First-principles data

4H-SiC (P63mc) with a substitutional Tl concentration of 3.0×10²¹/cm³ (6.25% of C lattice sites), ordered neutral h-site dopants, 4 Si neighbors, undoped-host lattice (r2SCAN), site sym. 3m, w/o SOC
functional: r²SCAN
remark: not checked against measurements; the structure may be peculiar to so small a cell; another form is close in energy, and other methods may prefer it; one dopant per cell can't show mixed charge states
number of free carriers per dopant in the host's bands: 0.00

ZnO (P63mc) at a doping level of 2.6×10²¹ cm⁻³ (6.25% substitution of Zn by Pb), non-SOC calculation, ordered array of neutral impurities, host at its undoped r2SCAN lattice constants
functional: TASK on r2SCAN geometries
remark: not checked against measurements; one dopant per cell can't show mixed charge states
number of free carriers per dopant in the host's bands: 0.00

rutile GeO2:Si (P42/mnm) with Si_Ge on 4.17% of Ge sites, 1.5×10²¹ cm⁻³, non-SOC calculation, ordered array of neutral impurities, host at its undoped r2SCAN lattice constants
functional: LAK on r2SCAN geometries
remark: not checked against measurements
number of free carriers per dopant in the host's bands: 0.00

β-Ga2O3 (C2/m) with As on 8.33% of the Ga sites (3.2×10²¹ cm⁻³), periodic array of neutral dopants, site beside 6 O, at the undoped r2SCAN lattice, site symmetry m, no spin-orbit coupling
functional: r²SCAN
remark: not checked against measurements; one dopant per cell can't show mixed charge states
number of free carriers per dopant in the host's bands: 0.00

R3m-structured InGaZnO4 with 7.7×10²⁰ La atoms per cubic centimeter in place of 6.25% of its In atoms, layered Ga/Zn ordering, periodically repeated neutral impurities, r2SCAN lattice of the pure host crystal, spin-orbit coupling not included
functional: r²SCAN
remark: not checked against measurements
number of free carriers per dopant in the host's bands: 0.00

Hf-doped 2H-MoTe2 (P63/mmc) with 4.17% of Mo sites substituted (5.4×10²⁰ cm⁻³), bulk layered crystal, periodic neutral dopants, undoped r2SCAN+rVV10 lattice, site symmetry mm2, no SOC
functional: LAK on r2SCAN+rVV10 geometries
remark: not checked against measurements; another form is close in energy, and other methods may prefer it; one dopant per cell can't show mixed charge states
number of free carriers per dopant in the host's bands: 0.00

rutile GeO2:Ti (P42/mnm) with Ti_Ge on 6.25% of Ge sites, 2.2×10²¹ cm⁻³, non-SOC calculation, ordered array of neutral impurities, host at its undoped r2SCAN lattice constants
functional: TASK on r2SCAN geometries
remark: not checked against measurements
number of free carriers per dopant in the host's bands: 0.00

InGaZnO4 (R3m) with Sb on 11.1% of the Ga sites (1.4×10²¹ cm⁻³), crystal with Ga and Zn in separate layers, periodic array of neutral dopants, at the undoped r2SCAN lattice, site symmetry m, no spin-orbit coupling
functional: LAK on r2SCAN geometries
remark: not checked against measurements; another form is close in energy, and other methods may prefer it; one dopant per cell can't show mixed charge states
number of free carriers per dopant in the host's bands: 0.00